compound; symmetry; case; theory; remark; result
IrFe5; Cmmm; -; SevenNet-l3i5 (machine-learned potential); -; bulk modulus 152 GPa
Ge5Si; P21/m; (010) surface, 6.0 Å film, hydrogen-capped; DFT (PBEsol); -; IP 4.58 eV
AlTi2O5; Cmcm; (001) facet, 19.3 Å thick; optPBE-vdW; doubtful: it includes the strain energy of another functional's geometry; surface energy 1.56 J/m2
MnTi5Cr2Zr4; Amm2; -; DFT (PBEsol); -; volume 16.8 Å^3/atom
SnTa2O6; C2/c; Cr_Ta center, 1-in-8 replacement; HSE06 hybrid DFT; -; "computed largest spacing between adjacent energy levels near the Fermi level 1.325 eV; computed HOMO-LUMO gap 0.293 eV; total magnetic moment per cell 1 Bohr magnetons"
La3Pt4Ga4; C2/m; Au substituting for Pt (6-fold site), 1 in 12; optB88-vdW; -; N(E) within ~0.4 eV of EF 0.514 states/eV per atom
BiAuKRb; Ama2; Sn_Bi center, 1-in-8 replacement; HSE06 hybrid DFT; -; "computed HOMO-LUMO gap 0.630 eV; total magnetic moment per cell 1 Bohr magnetons; largest local spin magnetic moment μ_spin 0.233 Bohr magnetons"
V2RuBaO8; P-3m1; (10-10) facet, 4.8 Å thick; HISS; doubtful: this k-mesh is coarse for a metal; IP 6.91 eV